ErCl3 [I4/m, #87]; r²SCAN+rVV10 (remark: 4f moments left out); net magnetic moment μ 0.00 μB per atom
Ba3ZnTe2S3 [P63/m]; r²SCAN+rVV10; net magnetic moment μ 0.00 μB per atom
Hf3(CN2)F10 [C2/m, #12]; r²SCANh; net magnetic moment μ 0.00 μB per atom
LaAg8Zn4 [I4/mmm, #139]; DFT (r2SCAN); net magnetic moment μ 0.00 μB per atom